Calculated properties

Formula, System, Theory, Remark, Passivation reaction energy (negative if exothermic) exchanging atoms with N2 molecules and Si (Fermi level at mid-gap of Si0.5Ge0.5) [eV]
Si dangling bond (backed by two Si and one Ge) with N in place of the Si near the interface of SiO2 on Si0.5Ge0.5(001) strained to Si, "Si0.5Ge0.5 side of interface 2, d = 0.8 Å", DFT-r2SCAN, one site in one model; not checked against measurements, -0.26